Calculated properties

orthorhombic SnS (Pnma, no. 62) / r2SCAN meta-GGA / G-modulus 19 GPa / Young's modulus 45 GPa; vs experimental value: shear modulus = 14.5 GPa (ultrasonic pulse echo), Young's modulus = 39.6 GPa (ultrasonic pulse echo)
cubic Hf-Mo-Re compound Hf2MoRe (Fm-3m, no. 225) / r2SCAN meta-GGA / atomic volume 17.7 A^3/atom
tetragonal La1 O1 Se1 (I4_1/acd, no. 142) / r2SCAN meta-GGA / atomic volume 21.0 A^3/atom
ThRu2P2 (Pnma), temperature: 300 / Boltzmann equation in r2SCAN / average lattice thermal conductivity at 300 K (r2SCAN) 8.8 W/mK / lattice thermal conductivity along the least conductive direction at 300 K (BTE, r2SCAN) 7.29 W/mK / anisotropy factor κ_lat(max)/κ_lat(min) at T = 300 K from the BTE with the r2SCAN meta-GGA 1.50 / r2SCAN BTE mode-averaged phonon linewidth normalized by frequency at 300 K 0.86 % / fraction of the phonon thermal conductivity carried by interband tunneling at 300 K (r2SCAN BTE) 1.73 %
orthorhombic ordered CsBaSb0.5P0.5 (Cmm2, no. 35) / r2SCAN+rVV10 / density 4.12 g cm⁻³ / formation energy ΔEcp relative to the most competing phases 61 meV per atom / energy of cohesion 2.97 eV per atom
orthorhombic Cu1 H1 Mg1 O5 V1 (P2_12_12_1, no. 19), temperature: 300 / Boltzmann equation in the hybrid HSE06 / mean ratio of phonon linewidth to phonon frequency at 300 K from the Boltzmann equation with HSE06 force constants 3.00 % / off-diagonal fraction κOD/κL at 300 K from phonon Boltzmann transport at the HSE06 level 26.39 %
Be2Si2C3 (I-4m2) / r2SCAN meta-GGA / formation energy per atom -0.12 eV per atom
hexagonal Ag2TiO3 (silver titanium oxide) (P6_3cm, no. 185) / r2SCAN+U / formation energy per atom -1.75 eV per atom
tetragonal Be3PdTe4 (beryllium palladium telluride) (P-4m2, no. 115) / HSE06 hybrid DFT / calculated band gap Eg 0.34 eV
wurtzite GeC (P63mc) / r2SCAN meta-GGA / bulk elastic modulus 190 GPa
cubic ordered In0.875Al0.125P (F-43m, no. 216) / r2SCAN+rVV10 / density 4.52 g cm⁻³ / formation energy ΔEcp relative to the most competing phases 9 meV per atom / energy of cohesion 3.56 eV per atom
Ba3SiO (P63/m) / HSEsol / magnetization M 0.00 Bohr magnetons per atom